Computed values

crystal & space group & case & functional & result \\
\hline
intermetallic CaCrRh$_{2}$ & P4/mmm & - & r2SCAN & density of states N(E) averaged over approximately E$_{F}$ ± 0.2 eV 0.680 states/eV per atom; Fermi-surface average of v$_{F}$ 4.017 10⁵ m/s; spin polarisation near the Fermi level 34.79 %; highest spin moment of any atom 2.763 μB \\
PbSiGe$_{2}$ & Pmm2 & -1.5% biaxial strain in the (001) plane & rMS-RPBEl & density of states N(E) averaged over approximately E$_{F}$ ± 0.2 eV 0.092 states/eV per atom \\
D022 VNi$_{3}$ & I4/mmm & - & HSE06 & density of states N(E) averaged over approximately E$_{F}$ ± 0.2 eV 0.354 states/eV per atom; Fermi-surface average of v$_{F}$ 4.621 10⁵ m/s \\
In4AlN3Sb2 & Cm & - & r2SCAN & density of states N(E) averaged over approximately E$_{F}$ ± 0.2 eV 0.137 states/eV per atom \\
RuRh4Ni & Amm2 & - & MVS & density of states N(E) averaged over approximately E$_{F}$ ± 0.2 eV 1.396 states/eV per atom; spin polarisation near the Fermi level 5.98 %; highest spin moment of any atom 0.813 μB \\
VAu7 & I4/mmm & on the lattice of VPd7 & r2SCAN & density of states N(E) averaged over approximately E$_{F}$ ± 0.2 eV 0.390 states/eV per atom; spin polarisation near the Fermi level 33.90 %; highest spin moment of any atom 2.197 μB \\
intermetallic Ru$_{2}$PtNiAl$_{4}$ & P4mm & - & HSE06 & density of states N(E) averaged over approximately E$_{F}$ ± 0.2 eV 0.237 states/eV per atom; Hill-averaged shear modulus G$_{H}$ 103.8 GPa; polycrystalline Young's modulus (Hill) 266.0 GPa; single-crystal elastic constant C11 307.8 GPa; single-crystal elastic constant C12 173.3 GPa; single-crystal elastic constant C13 118.4 GPa \\
B2 TiRu & - & - & BEEF-vdW & density of states N(E) averaged over approximately E$_{F}$ ± 0.2 eV 0.279 states/eV per atom; Fermi-surface average of v$_{F}$ 6.479 10⁵ m/s; Hill-averaged shear modulus G$_{H}$ 108.4 GPa; polycrystalline Young's modulus (Hill) 277.5 GPa; single-crystal elastic constant C11 408.6 GPa; single-crystal elastic constant C12 111.6 GPa \\
intermetallic TiRuPtCu & Pmmm & at 6 GPa & r2SCAN+SOC & density of states N(E) averaged over approximately E$_{F}$ ± 0.2 eV 0.859 states/eV per atom; Fermi-surface average of v$_{F}$ 2.703 10⁵ m/s \\
intermetallic CoCuAuNi$_{2}$ & P4mm & -1.6% biaxial strain in the (001) plane & PBEsol & density of states N(E) averaged over approximately E$_{F}$ ± 0.2 eV 0.994 states/eV per atom; spin polarisation near the Fermi level -54.65 %; highest spin moment of any atom 1.779 μB; strain energy E$_{s}$ 3.025 meV atom⁻¹; mean in-plane stress (negative in compression) -2.539 GPa \\
InB$_{2}$N$_{2}$As & Fmm2 & - & LDA & density of states N(E) averaged over approximately E$_{F}$ ± 0.2 eV 0.061 states/eV per atom \\
Hf$_{2}$WSe$_{3}$Te$_{3}$ & P3m1 & - & r2SCAN+rVV10 & density of states N(E) averaged over approximately E$_{F}$ ± 0.2 eV 0.222 states/eV per atom \\
intermetallic V$_{3}$Cr$_{5}$ & P4/mmm & - & r2SCAN & density of states N(E) averaged over approximately E$_{F}$ ± 0.2 eV 0.600 states/eV per atom \\
Y$_{4}$Sb$_{3}$S & Pmm2 & on the lattice of Y4Sb3Se & HSE06 & density of states N(E) averaged over approximately E$_{F}$ ± 0.2 eV 0.258 states/eV per atom \\
gold nickel sulfide (AuNiS$_{2}$) & C2/c & - & PBEsol & density of states N(E) averaged over approximately E$_{F}$ ± 0.2 eV 0.475 states/eV per atom \\
intermetallic Li$_{3}$Cu$_{7}$ & C2/m & - & PBEsol & density of states N(E) averaged over approximately E$_{F}$ ± 0.2 eV 0.314 states/eV per atom \\
niobium cobalt silicide (NbCo$_{2}$Si) & Fm-3m & - & PBEsol & density of states N(E) averaged over approximately E$_{F}$ ± 0.2 eV 1.125 states/eV per atom; Fermi-surface average of v$_{F}$ 1.841 10⁵ m/s; spin polarisation near the Fermi level -61.08 %; highest spin moment of any atom 0.775 μB \\
intermetallic TiCoNi$_{2}$ & P4/mmm & on the lattice of TiNi2Pd & r2SCAN & density of states N(E) averaged over approximately E$_{F}$ ± 0.2 eV 0.542 states/eV per atom; Fermi-surface average of v$_{F}$ 2.085 10⁵ m/s; spin polarisation near the Fermi level -88.95 %; Hill-averaged shear modulus G$_{H}$ 74.77 GPa; polycrystalline Young's modulus (Hill) 185.4 GPa; single-crystal elastic constant C11 162.6 GPa \\
nickel gold oxide (Ni$_{3}$AuO) & Pm-3m & - & SOGGA & density of states N(E) averaged over approximately E$_{F}$ ± 0.2 eV 1.111 states/eV per atom; Hill-averaged shear modulus G$_{H}$ 58.23 GPa; polycrystalline Young's modulus (Hill) 160.4 GPa; single-crystal elastic constant C11 321.1 GPa; single-crystal elastic constant C12 165.5 GPa; single-crystal elastic constant C44 47.91 GPa \\
zirconium silver sulfide (ZrAg$_{3}$S$_{4}$) & P-43m & - & OFR2 & density of states N(E) averaged over approximately E$_{F}$ ± 0.2 eV 0.896 states/eV per atom \\
RbGeTe$_{2}$ & I4/mcm & on the lattice of RbSnTe2 & PBEsol & density of states N(E) averaged over approximately E$_{F}$ ± 0.2 eV 0.374 states/eV per atom \\
intermetallic MoRu & Pm-3m & - & HISS & density of states N(E) averaged over approximately E$_{F}$ ± 0.2 eV 0.685 states/eV per atom; spin polarisation near the Fermi level 55.46 %; highest spin moment of any atom 0.889 μB \\
intermetallic Zn$_{3}$Al$_{4}$Ga & R-3m & +2.4% shear strain between [1-100] and [11-20] & r2SCAN+D3(BJ)+SOC & density of states N(E) averaged over approximately E$_{F}$ ± 0.2 eV 0.327 states/eV per atom; strain energy E$_{s}$ 0.673 meV atom⁻¹; σ$_{shear}$ 0.564 GPa \\
Hf$_{2}$CSe & P6$_{3}$/mmc & +0.8% biaxial strain in the (0001) plane & r2SCAN & density of states N(E) averaged over approximately E$_{F}$ ± 0.2 eV 0.169 states/eV per atom; strain energy E$_{s}$ 2.149 meV atom⁻¹; mean in-plane stress (negative in compression) 2.736 GPa \\